Ga2Mn6Na3As6Te2 [P-3m1] was studied in r2SCAN, where its E_f equals -0.51 eV per atom.